With r2SCAN+rVV10, we obtain for interstitial B (B_i) in ordered Mg0.75Cd0.25Te [No. 215] (ordered alloy) a shortest B–Te bond length, q = +3 of 2.34 Å, a shortest B–Cd bond length, q = +1 of 2.16 Å, a shortest B–Te bond length, q = 0 of 2.13 Å and a shortest B–Cd bond length, q = -1 of 2.22 Å.

With DD-RSH-CAM, we obtain for a B-for-Te substitution (B_Te) in BiSbTe3 [No. 10] (ordered-alloy host, defect on the 2n Wyckoff position with 1 Sb and 2 Bi neighbours (mean distance 3.04 Å)) (remark: this charge state isn't settled) a shortest B–Te bond length, q = -1 of 2.29 Å, a B off-site displacement, q = -1 of 0.37 Å, a shortest B–Te bond length, q = -3 of 2.27 Å and a B off-site displacement, q = -3 of 0.49 Å.